Calculated properties

| Crystal | Symmetry | Theory | Density [g/cm³] | Energy above competing phases [meV/atom] | Cohesive energy [eV/atom] |
|---|---|---|---|---|---|
| RbCeSnSe4 | P4/nbm | r2SCAN | 4.83 | 65 | 3.88 |